Calculated properties

formula; space group; theory; calculated electronic band gap [eV]
BaRu2Sb2; I4/mmm; HSEsol; 0.0